Rh2Ag in P-3m1, (0001) facet / r2SCAN / surface energy γ 1.45 J/m2